PBEsol on HSE06 geometries gives Ti on Si's site next to interstitial N in 4H-SiC (P63mc) (4H polytype, charge 0, spin 1/2, on the quasi-cubic site of Si, about Cs symmetry, nucleus: Si with 4 C at 1.85 to 1.89 Å, 2.65 Å from the atom with the most spin, mean of 2 alike) a net spin on the atom (in its Voronoi cell) of 0.059 electrons.